## Ni2CuAl4 in R3m
DFT (PBEsol) results
remark: without LO-TO splitting
maximum zone-center phonon frequency (no LO-TO splitting): 372 cm^-1

## Pt2PdB in Cmcm
DFT (PBEsol) results
remark: without LO-TO splitting
maximum zone-center phonon frequency (no LO-TO splitting): 515 cm^-1

## Y2SiSe in R-3m
DFT (PBEsol) results
remark: without LO-TO splitting
maximum zone-center phonon frequency (no LO-TO splitting): 313 cm^-1

## TiPt2Zn2 in C2/m
DFT (PBEsol) results
remark: without LO-TO splitting
maximum zone-center phonon frequency (no LO-TO splitting): 252 cm^-1

## Mg3YSc3 in P63/m
PET-OMAD-S (machine-learned potential) results
remark: without LO-TO splitting
maximum zone-center phonon frequency (no LO-TO splitting): 238 cm^-1

## Ca2HgBr6 in C2/m
MACE-MPA-0+D3(BJ) (machine-learned potential) results
remark: without LO-TO splitting
maximum zone-center phonon frequency (no LO-TO splitting): 227 cm^-1

## TiIrCoSi in F-43m
DFT (PBEsol) results
remark: not the ground state; without LO-TO splitting
maximum zone-center phonon frequency (no LO-TO splitting): 296 cm^-1

## Sc3ZnGa3Ge2 in P-62m
DFT (PBEsol) results
remark: without LO-TO splitting
maximum zone-center phonon frequency (no LO-TO splitting): 246 cm^-1

## Cu2CrSe4 in P-42m
rev-vdW-DF2 results
remark: without LO-TO splitting
maximum zone-center phonon frequency (no LO-TO splitting): 361 cm^-1

## MgAu4CuAl2 in R-3m
EAM (force field) results
remark: without LO-TO splitting
maximum zone-center phonon frequency (no LO-TO splitting): 280 cm^-1

## CoPtNi3 in I4mm
DFT (PBEsol) results
remark: without LO-TO splitting
maximum zone-center phonon frequency (no LO-TO splitting): 268 cm^-1

## NiAgCu5 in I4mm
DFT (PBEsol) results
remark: without LO-TO splitting
maximum zone-center phonon frequency (no LO-TO splitting): 269 cm^-1